interstitial F at the Σ7 (321)[-111] symmetric tilt grain boundary in CsCl-type RuAl, most stable interstitial site, solute coverage of 1 atom per 1.00 nm²
functional: DFT (r2SCAN)
remark: not checked against measurements
ΔE_seg (bulk interstitial reference in RuAl, negative = segregation favored): -2.19 eV

interstitial oxygen at the coincidence boundary between RuAl(110) and the Ta-terminated (0001) surface of WC-type TaN, preferred interstitial site, one solute in every 1.51 nm², 6:10 surface cells coincident, 24.7° twist, TaN lattice strained by 1.6% and -0.5%
functional: DFT (r2SCAN)
remark: not checked against measurements; an idealized interface, with no sites tried inside the TaN
ΔE_seg (bulk interstitial reference in RuAl, negative = segregation favored): -1.70 eV

interstitial F at the coincidence interface of RuAl(110) with Si-terminated 3C-SiC(111), one solute atom per 1.64 nm², matched at 13:20 surface cells, rotated by 16.1°, SiC strained by 0.8% and -1.3%
functional: DFT (r2SCAN)
remark: not checked against measurements; an idealized interface, with no sites tried inside the SiC; the host has moments that may be an artifact
lowest segregation energy relative to an interstitial site in bulk RuAl (negative = favored): -3.12 eV